Calculated properties

SiO₂ covered by Cd₃W; DFT-r2SCAN (remark: a learned potential made the glass); effective work function: 3.751 eV; separated-electrode WF: 3.905 eV; work of adhesion Wad for rigid separation: 0.175 J/m2